Simulation summary

Mg₄Au₃In (R-3m, no. 166) | DFT-PBEsol | heat of formation: -0.5 eV atom⁻¹
Ti₂SnS₄Te₂ (Cm, no. 8) | r2SCAN+rVV10 | heat of formation: -1.0 eV atom⁻¹
NbW₂Re₄ (I4mm, no. 107) | PET-MAD-S 1.6 (machine-learned potential) | heat of formation: 0.0 eV atom⁻¹
Sr₂Zn₂InGa₅ (C2, no. 5) | BLYP | heat of formation: -0.4 eV atom⁻¹
LiAgNaTaTe4 (P222) | DFT-PBEsol | heat of formation: -0.4 eV atom⁻¹
GeSn3 (Pmmn) | MACE-MPA-0 (machine-learned potential) | heat of formation: 0.0 eV atom⁻¹
Re₃S₅Se (P3m1, no. 156) | PET-OMat-S (machine-learned potential) (remark: doubtful: it includes the strain energy of another functional's geometry) | heat of formation: -0.2 eV atom⁻¹
Ca₂N (R-3m, no. 166) | rVV10 | heat of formation: -0.9 eV atom⁻¹